{"compound": "ordered La3BiTe0.5Se1.5", "space_group": "#12", "method": "r2SCAN+rVV10", "volume [Å³/atom]": 32}
{"compound": "Zr2NbSn", "space_group": "#123", "method": "DFT (r2SCAN)", "volume [Å³/atom]": 21}
{"compound": "Y4Ag2AuAl", "space_group": "#166", "method": "DFT (r2SCAN)", "volume [Å³/atom]": 24}
{"compound": "LiAcOsH6", "space_group": "#187", "method": "DFT (r2SCAN)", "volume [Å³/atom]": 10}
{"compound": "Y7PtBr12", "space_group": "R-3", "method": "r2SCAN+rVV10", "volume [Å³/atom]": 31}
{"compound": "Li4Y3ThS8", "space_group": "#166", "method": "DFT (r2SCAN)", "volume [Å³/atom]": 21}
{"compound": "Mg6RhGa2", "space_group": "#189", "method": "DFT (r2SCAN)", "volume [Å³/atom]": 19}
{"compound": "Fe2CoIr3", "space_group": "#65", "method": "DFT (r2SCAN)", "volume [Å³/atom]": 13}
{"compound": "TlNiFe2Cl8", "space_group": "#8", "method": "r2SCAN+U+rVV10", "volume [Å³/atom]": 25}
{"compound": "ordered Ba0.5Sr0.5CuO2", "space_group": "#38", "method": "r2SCAN+U", "volume [Å³/atom]": 15}
{"compound": "CsTa2S4", "space_group": "Pnnm", "method": "r2SCAN+rVV10", "volume [Å³/atom]": 24}
{"compound": "Y2NiRh", "space_group": "#225", "method": "DFT (r2SCAN)", "volume [Å³/atom]": 20}
{"compound": "K2Sc2NpS6", "space_group": "#12", "method": "r2SCAN+rVV10", "volume [Å³/atom]": 26}
{"compound": "GeVTe6", "space_group": "#12", "method": "r2SCAN+rVV10", "volume [Å³/atom]": 29}
{"compound": "BaSrPbCl6", "space_group": "#163", "method": "r2SCAN+rVV10", "volume [Å³/atom]": 34}
{"compound": "HfTaGe", "space_group": "#129", "method": "DFT (r2SCAN)", "volume [Å³/atom]": 18}
{"compound": "Ge2WF8", "space_group": "#2", "method": "r2SCAN+U+rVV10", "volume [Å³/atom]": 15}
{"compound": "Rb3MgHg2Cl9", "space_group": "#164", "method": "r2SCAN+rVV10", "volume [Å³/atom]": 27}
{"compound": "BaRhIrB2", "space_group": "#119", "method": "DFT (r2SCAN)", "volume [Å³/atom]": 18}
{"compound": "La6Si2BiTe3", "space_group": "#12", "method": "r2SCAN+rVV10", "volume [Å³/atom]": 33}
{"compound": "TiVIr6", "space_group": "P4/mmm", "method": "DFT (r2SCAN)", "volume [Å³/atom]": 14}
{"compound": "Rb3Pb2I2Br5", "space_group": "#139", "method": "r2SCAN+rVV10", "volume [Å³/atom]": 42}
{"compound": "FeTaSe4", "space_group": "#10", "method": "r2SCAN+rVV10", "volume [Å³/atom]": 22}
{"compound": "RbLa2AgS4", "space_group": "#63", "method": "r2SCAN+rVV10", "volume [Å³/atom]": 27}